Calculated properties

When monoclinic OsHCl$_{6}$ (space group C2/m) (pressurized to 2 GPa) is calculated with r2SCAN+D3(BJ), the net magnetic moment is 0.00 μB per atom.